Calculations on URe2 (No. 194) (+3% uniaxial strain along [0001]) with r2SCAN+SOC yield a density of states within about 0.4 eV of the Fermi energy of 1.676 states/eV per atom.

Calculations on VAu4 (C2/m) (+1.2% shear strain between [010] and [100]) with HSE06 yield a density of states within about 0.4 eV of the Fermi energy of 0.229 states/eV per atom, an elastic strain energy of 0.501 meV per atom and a σ_shear of 0.766 GPa.

With rVV10, we obtain for MnIrO4 (Pmc21) a density of states within about 0.4 eV of the Fermi energy of 0.492 states/eV per atom and a max. atomic spin moment ms of 2.621 μB.

Calculations on Sc3Co2Zn (P4/mmm) (spins ferromagnetic) with HSE06 yield a density of states within about 0.4 eV of the Fermi energy of 0.422 states/eV per atom, a spin polarization around the Fermi energy of 33.65 % and a max. atomic spin moment ms of 1.583 μB.